Simulation summary

* Nb₃Ru₅Ir₄ (No. 47): MACE-MPA-0 (machine-learned potential) E_f -0.37 eV per atom
* ZrNi2As2 (I4/mmm): PBEsol E_f -0.59 eV per atom